[r2SCAN] excess K atom in non-crystalline HfO2, for q = +1, averaged over cells with only the lowest-energy site of each counted (remark: a learned potential made the glass): K Bader charge = 0.82 e, total spin magnetic moment = 0.0 μ_B
[r2SCAN] K_Ru in a-Ru72B28, mean value over the sites sampled (remark: a learned potential made the glass): K Bader charge = 0.55 e, Bader volume of K = 12.5 Å^3, μ(K) = 0 μ_B, shortest interatomic distance from K = 2.63 Å
[r2SCAN] NbN (niobium nitride) (P-6m2), potassium at the niobium position (remark: a structure wasn't relaxed in its final electronic state): net Bader charge of potassium = 0.57 e, K magnetic moment = 0.04 μ_B, relaxation volume ΔV_rel = 6.1 Å^3, shortest K-N interatomic distance = 2.40 Å, shortest K-Nb interatomic distance = 2.86 Å
[r2SCAN] NbC (niobium carbide) (Fm-3m), potassium at the niobium position: net Bader charge of potassium = 0.57 e, K magnetic moment = 0 μ_B, relaxation volume ΔV_rel = 7.8 Å^3, shortest K-C interatomic distance = 2.40 Å
[r2SCAN] PtAl2 (platinum dialuminide) (Fm-3m), potassium diffusion via vacancies, substituting for Al, as a complex with a vacant Al site: Q_Bader(K), lowest-energy state = 0.71 e, m_K, lowest-energy state = 0 μ_B, defect-induced volume change upon relaxation, lowest-energy state = 8.2 Å^3, d_min(K-Pt) in the lowest-energy configuration = 2.91 Å, d_min(K-Al) in the lowest-energy configuration = 3.25 Å